## orthorhombic CrZnN2 in Pna21, (100) surface, CrZnN2 termination above CrZnN2
r2SCAN meta-GGA results
electron work function: 3.9 eV

## monoclinic KC3O4N3 in C2/m, S substitutional on O (S_{O}), 8j site at (0.19, 0.25, 0.69), in equilibrium with the host's decomposition products
r2SCAN with HSE06 band edges results
remark: further charges may be stable
ΔE_f(q = 0) with the Fermi energy at the VBM: 0.37 eV
ΔE_f(q = -1) with the Fermi energy at the VBM: 2.13 eV